DFT results

compound & symmetry & method & unscreened intraband plasma energy [eV] & minimum unscreened plasma energy over polarizations [eV] & first (lowest) plasmon energy [eV] & width of the transparency window above the plasmon [eV] & solar absorptance at zero transmittance [%] & luminous transmittance T_lum for a 10 nm thin film [%] \\
\hline
NbS & P-6m2 & r2SCAN & 6.09 & 5.49 & 1.83 & 0.00 & 43 & 34 \\